A sheet of Bi2Se2Te in R3m (2 layers) was studied in HLE17 (remark: doubtful), where its electron affinity equals 5.4 eV. A two-dimensional crystal of BiSb2GaTe6 in Cm (3-layer slab) was studied in HSE06+D3, where its electron affinity equals 4.3 eV.